MnAl3BC2 (space group P63/mmc) by GGA-PBE -> largest local spin magnetic moment μ$_{spin}$ 2.630 Bohr magnetons